First-principles data

ZnCoS$_2$ (space group P$\bar{4}$m2)
functional: DFT-HSE06
magnetic moment per atom: 0.00 μB per atom